| crystal | symmetry | system | theory | result |
|---|---|---|---|---|
| Zr2TiTc2 | I4/mmm | - | DFT-r2SCAN | Allen-Dynes logarithmic average frequency ωln calculated with the r2SCAN functional 13.4 meV; clean-limit London penetration depth (r2SCAN) 73 nm; r2SCAN superconducting coherence length in the clean limit 7 nm; relative spread of the superconducting gap Δk across the Fermi surface in r2SCAN 68 %; r2SCAN product λ⟨ω²⟩ of EPC constant and mean square phonon frequency 417 meV²; clean-limit depairing current density 282 MA/cm² |
| rhombohedral BiNaTe2 | R-3m | temperature: 600, carriers: holes, doping: 19 | derived from strained cells' stresses (r2SCAN+rVV10) | longitudinal sound velocity 3.1 km s⁻¹ |